First-principles data

Compound; System; Method; Remark; Cobalt 2p3/2 core-electron binding energy shift (ΔCEBE) from the same level in the substrate [eV]
adsorbate-free Co (0001) facet; "surface Co atom (bonded to H and 9 Co; level with the adsorbate-free surface's top heavy atom; one of 2 alike) beside the adsorbed product of the step EtSH → SEt* + H* (EtSH dissociates at a bond to H), coverage 1.19 per nm²"; PBEsol ΔSCF on r2SCAN+rVV10 geometries; "its lab check passed, but had no case like this; the product may have lower forms; about the mean of a spin-split line"; -0.12